Simulation summary

formula & space group & theory & result \\
\hline
magnesium scandium sulfide (Mg$_{3}$Sc$_{4}$S$_{8}$) & C2/m, #12 & r²SCAN & elastic constant C$_{44}$ 45.0 GPa; elastic constant C$_{55}$ 47.9 GPa; elastic constant C$_{66}$ 51.1 GPa; elastic constant C$_{15}$ -2.0 GPa; elastic constant C$_{25}$ 2.0 GPa; elastic constant C$_{35}$ -2.6 GPa \\
intermetallic Mg$_{4}$In$_{2}$Ga$_{3}$ & C2/m, #12 & r²SCAN & elastic constant C$_{46}$ 1.0 GPa \\
K2S2O8 & P-1 & r²SCAN & elastic constant C$_{44}$ 12.3 GPa; elastic constant C$_{55}$ 13.9 GPa; elastic constant C$_{66}$ 17.4 GPa; elastic constant C$_{14}$ -1.4 GPa; elastic constant C$_{15}$ -5.0 GPa; elastic constant C$_{16}$ -0.9 GPa \\
Ag$_{2}$AuAsTe$_{4}$ & P2/m, #10 & r²SCAN+rVV10 & elastic constant C$_{11}$ 64.6 GPa; elastic constant C$_{12}$ 36.2 GPa; elastic constant C$_{13}$ 36.9 GPa; elastic constant C$_{22}$ 114 GPa; elastic constant C$_{23}$ 45.0 GPa; elastic constant C$_{33}$ 68.7 GPa \\
intermetallic MnRh$_{5}$Ir$_{2}$ & I4/mmm, #139 & r²SCAN & elastic constant C$_{11}$ 431 GPa; elastic constant C$_{12}$ 193 GPa; elastic constant C$_{13}$ 179 GPa; elastic constant C$_{33}$ 402 GPa; elastic constant C$_{44}$ 180 GPa; elastic constant C$_{66}$ 200 GPa \\
intermetallic SrCa$_{6}$Ag$_{2}$ & C2/m, #12 & r²SCAN & elastic constant C$_{46}$ 1.5 GPa \\
intermetallic VNi$_{4}$Ir & C2/m, #12 & r²SCAN & elastic constant C$_{46}$ -48.8 GPa \\
lithium strontium phosphide (LiSrP) & P6$_{3}$/mmc, #194 & r²SCAN & elastic constant C$_{11}$ 110 GPa; elastic constant C$_{12}$ 20.6 GPa; elastic constant C$_{13}$ 23.9 GPa; elastic constant C$_{33}$ 77.6 GPa; elastic constant C$_{44}$ 40.1 GPa \\
Ag2SnTe3 & Cmc21 & r²SCAN+rVV10 & elastic constant C$_{11}$ 60.3 GPa; elastic constant C$_{12}$ 35.8 GPa; elastic constant C$_{13}$ 31.4 GPa; elastic constant C$_{22}$ 59.4 GPa; elastic constant C$_{23}$ 31.1 GPa; elastic constant C$_{33}$ 72.7 GPa \\
copper indium gallium telluride (Cu$_{2}$InGaTe$_{4}$) & I$\bar{4}$, #82 & r²SCAN+rVV10 & elastic constant C$_{11}$ 75.4 GPa; elastic constant C$_{12}$ 44.7 GPa; elastic constant C$_{13}$ 44.4 GPa; elastic constant C$_{33}$ 75.0 GPa; elastic constant C$_{44}$ 33.1 GPa; elastic constant C$_{66}$ 33.6 GPa \\
intermetallic Sc$_{2}$Co$_{2}$Zn & Immm, #71 & r²SCAN & elastic constant C$_{44}$ 24.5 GPa; elastic constant C$_{55}$ 46.5 GPa; elastic constant C$_{66}$ 51.4 GPa \\
C$_{20}$H$_{14}$CdN$_{16}$S$_{2}$ & P$\bar{1}$, #2 & r²SCAN+rVV10 & elastic constant C$_{24}$ -2.5 GPa; elastic constant C$_{25}$ 0.9 GPa; elastic constant C$_{26}$ -6.5 GPa; elastic constant C$_{34}$ -11.2 GPa; elastic constant C$_{35}$ -9.4 GPa; elastic constant C$_{36}$ -0.5 GPa \\
ZnInGaTe2Se2 & P1 & r²SCAN+rVV10 & elastic constant C$_{24}$ -7.5 GPa; elastic constant C$_{25}$ -0.2 GPa; elastic constant C$_{26}$ -0.3 GPa; elastic constant C$_{34}$ -6.1 GPa; elastic constant C$_{35}$ -0.2 GPa; elastic constant C$_{36}$ 0.0 GPa \\
MgCu6Al6 & Immm & r²SCAN & elastic constant C$_{11}$ 203 GPa; elastic constant C$_{12}$ 59.6 GPa; elastic constant C$_{13}$ 83.9 GPa; elastic constant C$_{22}$ 248 GPa; elastic constant C$_{23}$ 66.3 GPa; elastic constant C$_{33}$ 210 GPa \\
diindium triselenide & Cc, #9 & r²SCAN+rVV10 & elastic constant C$_{44}$ 12.8 GPa; elastic constant C$_{55}$ 14.0 GPa; elastic constant C$_{66}$ 16.5 GPa; elastic constant C$_{15}$ 6.5 GPa; elastic constant C$_{25}$ -6.6 GPa; elastic constant C$_{35}$ -1.2 GPa \\
intermetallic Y$_{12}$Fe$_{2}$In$_{3}$ & I4/mmm, #139 & r²SCAN & elastic constant C$_{11}$ 83.6 GPa; elastic constant C$_{12}$ 28.2 GPa; elastic constant C$_{13}$ 35.0 GPa; elastic constant C$_{33}$ 85.8 GPa; elastic constant C$_{44}$ 39.3 GPa; elastic constant C$_{66}$ 34.0 GPa \\